First-principles data

[r2SCAN+D3(BJ)] Cd₂Al₈Sb₂AsP₅Se₂ [Pm, No. 6] (remark: doubtful: it includes the strain energy of another functional's geometry): energy of mixing from CdAl4SbAs3Se and CdAl4SbP3Se in the Pm structure = -0.161 meV/atom